With r2SCAN, with a whole hole, we obtain for Ni$_2$Pd$_4$Cu$_3$ in I4/mmm (element: Ni, hole: whole) an absorption cross-section at the first Ni K-edge peak with a full core hole of 0.0274 Mb.